First-principles data

Crystal; Symmetry; Case; Method; Result; lab value
2H-MoSe2; P63/mmc; -; HSE06, on the structure from r²SCAN+D4; HSE06 electronic dielectric constant 12.44; electronic permittivity = 17.1 (2H, in the basal plane, infrared reflectivity)
MgAl5; P63/mmc; -; r²SCAN, from the optical spectrum; ωp,intra 9.14 eV; -
SrCaNi2H6; #225; (211) surface, spin-unpolarized; r²SCAN; surface energy per unit area 0.8 J/m2; -
LiLa3Y3Al3Te2Se12; #143; (10-11) surface; r²SCAN+rVV10; surface energy per unit area 0.7 J/m2; -